Computed values

* rhombohedral Ba2 K1 O12 Os3 [#166]: r2SCAN local magnetic moment on Os 0.13 μ_B
* monoclinic Cr2 K3 Mn1 Se6 [#12]: r2SCAN local magnetic moment on Mn 3.97 μ_B, local magnetic moment on Cr 2.99 μ_B